Simulation summary

compound, space group, system, method, remark, result
Bi2O2ClBr, P4mm, "lead on the bismuth site (site 2 of 2), 1 in 8", r2SCAN+D3(BJ), -, substitutional energy 1.23 eV
Sc3InN4, Cmmm, "neutral scandium vacancy (site 2 of 3), 32-atom cell", CAM-B3LYP, "doubtful: the moment doesn't fit the electron count, so bands are partly filled on this k-mesh", calculated widest gap in the density of states around E_F 1.061 eV; calculated energy gap between occupied and unoccupied states 0.000 eV; net μ_spin per cell 1.75 μ_B; max. atomic spin moment m_s 0.592 μ_B
Al3PAsSb, P3m1, "neutral phosphorus vacancy (site 2 of 2), 48-atom cell, from the pure elements", PBEsol+D3(BJ), doubtful: it includes the strain energy of another functional's geometry, formation energy 3.89 eV
TaSn3S6Se2, -, "neutral sulfur vacancy (site 6 of 6) in a sheet, 36-atom cell, from the pure elements", HSE06, doubtful: it includes the strain energy of another functional's geometry, formation energy 1.84 eV